| formula | space group | system | theory | remark | result |
|---|---|---|---|---|---|
| monoclinic HfO2 | P21/c | Cu interstitial defect adjacent to substitutional Si on the Hf site, charge 0, spin 1/2, about C1 symmetry, nucleus: Cu with 5 O at 2.02 to 2.23 Å, 1 Si at 2.16 Å and 2 Hf at 2.71 to 2.81 Å, part of the defect and with the most spin | DD-PBE0 on HSE06 geometries | transition-metal guests' couplings missed their lab check; much of the isotropic part may be the PAW potential's error; the orbital term is left out, and may be large | A_iso(⁶³Cu) 433 MHz |
| isolated Ru atom on the clean (101) surface of anatase-phase TiO2 | - | - | transition-state theory on rev-vdW-DF2 | the same calculation in r2SCAN+rVV10 missed its lab check on barriers; the search for paths was incomplete; a saddle lies slightly off the traced path; it lies within the top layers, so is no ordinary adatom; assumes that the spin changes freely along the path; the prefactor is assumed, and may be tenfold off | k_hop per path along the easiest direction (T = 25 °C) 6.9e-12 s⁻¹; k_hop per path along the easiest direction (T = 100 °C) 5.7e-07 s⁻¹; k_hop per path along the easiest direction (T = 250 °C) 0.24 s⁻¹; k_hop per path along the easiest direction (T = 400 °C) 350 s⁻¹ |
| (0001) surface of α-Al2O3, hydroxylated with 15.3 bridging OH per nm² | - | reaction OH* + H2O2 → OOH* + H2O (surface group's replacement), lateral cell size 1.37 nm² | r²SCAN+rVV10 | not checked against measurements; a lower path may exist; the path ends above the lowest product, and the step's own rise may be far lower; the product isn't quite the equation's | overall Ea (max. rise from any state to a later state, incl. desorption) 3.16 eV |
| a-Ta2O5 (4.7 OH/nm²) | - | etch step HF(g) → F (on 1 Ta) + H (on 1 OH) (HF splitting its H-F bond, starting over Ta and O), 1.27 nm² slab model | r²SCAN+rVV10 | one patch of a glass that a learned potential made; the surface is metastable, as it has a lower form; charges from the smooth valence density | AIM atomic charge of the reacting O at the TS geometry -1.14 e; AIM atomic charge of the reacting Ta at the TS geometry 2.95 e; AIM atomic charge of the reacting F at the TS geometry -0.81 e; AIM atomic charge of the reacting H at the TS geometry 0.75 e |
| Ruddlesden-Popper Ca5Hf4O13 | - | stress-free, space group Cmc21, the ideal Ruddlesden-Popper cell's axes a ≤ b | r²SCAN+rVV10 | - | a-axis length 3.992 Å; cell parameter along the b axis 3.992 Å; c-axis length 35.630 Å; V_cell/Z 283.73 Å³ |
| the aqueous reaction CH3C(O)OOH + SiF3(Si(GeH3)3) → CH3COOH + SiF3(OSi(GeH3)3) | - | undissociated molecules at 1 mol/L in pure water, no explicit solvent | LC-ωPBE-D3(BJ)/SMD//B3LYP-D4 | checked against only a few measurements | ΔG of reaction (25 °C) -494.0 kJ/mol |
| O vacancy decorated with 2 H atoms in the interfacial region of orthorhombic Hf0.5Zr0.5O2(100) on amorphous SiO2 | - | located 3.0 Å inside the orthorhombic Hf0.5Zr0.5O2 layer from interface 1 | DFT-r2SCAN | one site in one model; not checked against measurements | energy released on binding 2 free H atoms at constant charge +1 3.83 eV; energy released on binding 2 free H atoms at constant charge 0 5.73 eV; energy released on binding 2 free H atoms at constant charge -1 5.65 eV; energy released on binding 2 free H atoms at constant charge -2 5.47 eV; binding energy (positive if bound) relative to 2 free H atoms (Fermi level at the CBM of orthorhombic Hf0.5Zr0.5O2) 5.52 eV |
| clean Cu(111) | - | one impact of a neutral 25 eV Xe atom, incidence: normal, aim offset: 0.1 Å from the highest Cu, impact parameters: 0.10 Å (Cu, top) and 1.36 Å (Cu, 2.1 Å below top), slab: 0 K | r²SCAN molecular dynamics | one trajectory, not a mean | KE of reflected Xe 1.88 eV; retained energy fraction of reflected Xe 7.5 %; angle of emergence of the backscattered Xe from the normal 5 °; Xe scattering angle on reflection (0 = undeflected) 175 ° |
| diamond cubic Si | Fd-3m | substitutional vanadium impurity, defect charge -1, spin magnetic moment 2 μB | PBEsol (partly with r²SCAN force constants) + T-matrix | not checked against measurements; leaves out scattering by the defect's spin or reorientation; from a small supercell, whose images affect the defect strongly | ν_res, lowest resonant scattering frequency of phonons, sharp or broad, from phase shifts 2.6 THz |
| substitutional mercury at the Σ7 (321)[-111] symmetric tilt grain boundary of fcc Al | - | GB coverage of one Hg atom per 0.30 nm², uniaxial strain along the GB normal at 0 K with no lateral strain, 52-site bicrystal supercell, shortest dimension 4.9 Å, 14 Å between GBs, zero strain at the solute-free bicrystal length, positive in tension | DFT-r2SCAN | not fully relaxed | normal stress at 21% elongation 4.4 GPa |
| HF-mediated oxidation of the Si-H linkage of cluster Si(GeH3)3-H (SiGe model) by H2O2 in H2O | - | 1 mol dm⁻³ preassociated etchant, 3 further water molecules treated explicitly, oxidation in one elementary step | ωB97M-V/C-PCM//B3LYP-D4 | this method missed its lab check | Gibbs energy of activation at 25 °C taken as the largest increase from the reactants or any preceding minimum 149.1 kJ/mol; log10(k_Eyring/s⁻¹) per bond at 25 °C with 1 mol/L pre-associated etchant -13.3 |
| θ-TaN(0001), with a full layer of NH in the places of the next N | - | - | r²SCAN+rVV10 | the program warned about an electronic state; an idealized termination | electron work function 2.9 eV |
| zinc blende ZnSe | - | substitutional N on the Se site adjacent to substitutional Cl on the Se site, charge 0, Cs symmetry, local vibrational mode: the 2nd highest of 4 | PBEsol at r²SCAN's lattice | - | harmonic frequency calculated in the 64-atom host supercell with one k-point 536 cm^-1 |
| cubic InP | F-43m | P-on-In antisite adjacent to substitutional Mg on the In site, charge -1, C1 symmetry, local vibrational mode: the 8th highest of 14 found about its light atoms, mostly of atoms other than the defect's P and Mg, in a phonon gap | DFT-r2SCAN | its lab check passed, but had no case like this; further local modes may be missing | wave number within the harmonic approximation 269 cm^-1 |
| H2O attack on the Si-P bond of SiF3-PH2 (P-doped Si cluster model) in aqueous solution, leading to its cleavage | - | associative pathway in pure water, 3 extra explicit H2O | ωB97M-V/C-PCM//B3LYP-D4 | this method missed its lab check | Gibbs free energy of the product complex relative to the separated reactants at 25 °C -46.0 kJ/mol |
| Ti diffusion along the Σ7 (21-30)[0001] symmetric tilt grain boundary in hcp Ru | - | - | RPBE | the same calculation in r2SCAN missed its lab check; may depend on the cell's width | Arrhenius activation energy for diffusion along [0001], including any point-defect formation term 2.68 eV; activation energy difference relative to bulk diffusion, along the easiest direction -2.05 eV; difference between grain-boundary and bulk activation energies plus segregation energy (lowest-barrier direction) -2.98 eV |